formula	symmetry	case	theory	remark	result
OH-terminated amorphous Al2O3 (7.2 OH nm⁻²)	-	inhibitor layer of butylamine (bound by BuNH2 + OH* → C4H10N* + H2O), 1.11 nm² periodic slab model	optB88-vdW//r2SCAN+rVV10	r2SCAN+rVV10 missed its lab check on layers' densities and losses; one patch of a glass that a learned potential made; some protons have moved; the full layer is unfavourable at 200 °C and 100 Pa; the slab has a lower form	saturation coverage (until sites run out or further molecules gain over 0.5 eV less than the first) 3.6 molecules per nm²
bare (001) surface of monoclinic HfO2	-	C atom (bonded to H and 2 C; one of 5 alike) of intact adsorbed aniline, 0.95 nm⁻² coverage	HSE06 ΔSCF on r2SCAN+rVV10 geometries	not checked against measurements; the surface is metastable, as it has a lower form	core-level C 1s binding-energy shift (relative to C bonded to H and 2 C in gaseous aniline, 1.39 and 1.39 Å from its heavy neighbours) 0.24 eV
Mo/Cu(110) (single adatom, 1.5% biaxial tensile strain)	-	-	RPBE	the same calculation in r2SCAN+rVV10 missed its lab check on metal adatoms; the adatom is metastable, as it's lower once it enters or rearranges the surface	adsorption energy from the free atom (negative if bound) -2.604 eV
gaseous ZnF(acac)	-	name: (acetylacetonato)fluorozinc	ωB97M-V without VV10//ωB97X-D3(BJ)	not checked against measurements	mean static electronic polarizability 13.6 Å³
gas-phase dissociation TaF5(NCMe) → TaF5 + MeCN	-	NCMe: acetonitrile	r2SCAN-D4//ωB97X-D3(BJ)	not checked against measurements	bond dissociation energy at 0 K 0.96 eV
Ru2Si	Pnma	interstitial Cl atom (Cl_i)	PBEsol	not checked against measurements; a host atom left its site as it relaxed; may not be converged with the cell's size	formation energy relative to that of Cl's most stable site (extreme Ru-rich limit, where a native defect costs no energy) 2.70 eV; formation energy relative to that of Cl's most stable site (extreme Si-rich limit, where a native defect costs no energy) 2.51 eV; formation energy relative to that of Cl's most stable site (chemical potentials midway between their two extremes) 2.17 eV
O in place of one Si atom 5.3 Å below the Si-terminated ZrSi2(021) surface	-	axes c < a < b, O relaxes off the site	r2SCAN+rVV10 on rescaled rev-vdW-DF2 geometries	the same calculation in rev-vdW-DF2 missed its lab check on pure metals	substitution energy (O taken from gaseous H2O minus H2, Si returned to solid Si) 1.89 eV
AlH2Cl/γ-TiAl(110) (Al-terminated)	-	-	rev-vdW-DF2	a bond is so stretched that an adsorbate may be little more than its pieces	shortest bond from adsorbate Al to surface Ti 2.64 Å; shortest bond from adsorbate Al to surface Al 2.77 Å; shortest bond from adsorbate H to surface Ti 1.83 Å; shortest bond from adsorbate H to surface Al 1.77 Å; Al-Cl bond length within the adsorbate 2.14 Å; Al-H bond length within the adsorbate 1.81 Å
InGaZnO4 (amorphous)	-	O atom (bonded to 4 Zn; 3.15 Å from the defect) at an O vacancy holding one H (charge +1; as H on metal; the missing O was bonded to 1 In, 1 Ga and 1 Zn; nearest metals Ga at 2.0 Å, Zn at 2.0 Å, In at 2.5 Å, Zn at 3.2 Å and In at 3.4 Å)	r2SCAN	not checked against measurements; a learned potential made the glass; without the cell's charged background, about 0.2 eV higher per unit of positive charge; with the core hole its sign may differ	initial-state O 1s binding-energy shift (relative to its element's mean in the defect-free film) 0.34 eV; initial-state O 1s binding-energy shift (relative to the same atom without the defect) 0.15 eV
Au	-	diffusion of the Pd_Au-Vac_Au complex, path: the lowest for long-range travel	RPBE	a rival form or path lies close; the same calculation in PBEsol missed its lab check	lowest principal value of the saddle's elastic dipole less the ground state's orientation average (positive if it expands the crystal) 1.1 eV; middle principal value of the saddle's elastic dipole less the ground state's orientation average (positive if it expands the crystal) 1.5 eV; highest principal value of the saddle's elastic dipole less the ground state's orientation average (positive if it expands the crystal) 6.1 eV
dissociation of adsorbed NH2 into adsorbed NH and an adsorbed H atom on Ni-terminated δ-Ni2Si(100) (axes b < a < c)	-	-	r2SCAN+rVV10//rev-vdW-DF2	not checked against measurements	reaction energy (each species adsorbed separately) 0.66 eV
Ag at the Σ5 (310)[001] symmetric tilt grain boundary in fcc Rh	-	substituting for Rh, 1.09 solute atoms per nm²	r2SCAN + Landauer transport	this method missed its lab check on pure metals' clean boundaries; may not be converged	specific resistance added to the clean boundary's -0.009 fΩ m²; specific resistance 0.516 fΩ m²; mean electron reflection probability 54.9 %; Landauer conductance per area 1.065 ×10¹⁵ S/m²